Computed values

Formula; Symmetry; Case; Functional; 50% quantile of the κL-weighted phonon frequency distribution [1/cm]; 90% quantile of the κL-weighted phonon frequency distribution [1/cm]
Rb2TiTeO6; R3; at 600 K; r²SCAN; 48; 179
orthorhombic tantalum oxide trifluoride; Cmcm; temperature: 600 K; r²SCAN+rVV10; 86; 775
cubic ZnCr₂Se₄; Fd3̄m; temperature: 300 K; r²SCAN; 48; 114
triclinic AgP₁₅; P1̄; temperature: 600 K; r²SCAN+rVV10; 134; 227
Mg3Ta2O8; C2/c; at 600 K; r²SCAN; 47; 255
MgNiGeO4; Imma; at 600 K; r²SCAN+U; 90; 213
orthorhombic lutetium chromite; Pnma; temperature: 300 K; r²SCAN+U; 61; 260
tetragonal ordered GaSb₀.₇₅As₀.₂₅; I4̄2m; temperature: 300 K; r²SCAN+rVV10; 41; 95
V5S8; C2/m; at 300 K; r²SCAN; 68; 128
orthorhombic magnesium aluminium oxide; Cmcm; temperature: 600 K; r²SCAN; 171; 491
monoclinic MgAsS₃; C2/m; temperature: 300 K; r²SCAN+rVV10; 51; 134
monoclinic Y₄Ga₂O₉; P2₁/c; temperature: 600 K; r²SCAN; 42; 142